{"compound": "adsorbed NiCl₂ + adsorbed H → adsorbed NiCl + adsorbed HCl on Si-terminated NiSi₂(111)", "method": "rev-vdW-DF2", "Ni–Cl distance in the transition state, breaking bond [Å]": 3.63, "forming Cl-H bond distance at the TS [Å]": 1.58, "ν‡ (magnitude of the imaginary frequency, fixed slab) [cm^-1]": 899, "net Bader charge of the adsorbate at the transition state [e]": -0.90, "zero-point energy correction to the forward activation energy [eV]": -0.11}
{"compound": "reaction Ni(tmeda)Cl* → Ni(tmeda)* + Cl* on Ni-terminated δ-Ni2Si(100) (axes b < a < c)", "system": "tmeda: tetramethylethylenediamine", "method": "rev-vdW-DF2", "Ni–Cl distance in the transition state, breaking bond [Å]": 2.65, "ν‡ (magnitude of the imaginary frequency, fixed slab) [cm^-1]": 59, "net Bader charge of the adsorbate at the transition state [e]": -0.26, "zero-point energy correction to the forward activation energy [eV]": 0.01}